At the r²SCAN level, TaZrTi2N4 in Pmm2 shows an electron-phonon coupling constant λ of 0.579 and an electronic mean free path ℓ at room temperature of 4.201 nm.
At the rVV10 level, Cl4NaNbO in #5 (remark: doubtful) shows an orientationally averaged effective hole mass (harmonic average) of 2.847 m0.
According to r²SCAN, AlCuRh2 in #123 has a phonon resistivity ρ_ph perpendicular to c at room temperature of 14.94 μΩ-cm, a phonon-limited electrical resistivity ρ_c at room temperature of 12.28 μΩ-cm, an electron-phonon coupling constant λ of 0.268 and an electronic mean free path ℓ at room temperature of 7.336 nm.
According to HSE, Al2GaNP2 in #44 has a calculated direct band gap of 1.636 eV.
At the rVV10 level, HfI6Ru in #162 shows an elastic constant C33 of 45.43 GPa, an elastic constant C44 of 7.92 GPa and a Poisson's ratio ν_H in the Hill approximation of 0.261.
At the HSE level, MoAg8 in I4/mmm shows a net spin moment of 0.5 μB/atom.
According to HSE, ordered LiCaAs0.5P0.5 in #115 has a calculated E_g of 2.4 eV.
According to evGW@r2SCAN, F4La2S2Sr in #139 (biaxial ε_∥ = +0.5%, (001) plane) has a calculated direct band gap of 4.463 eV.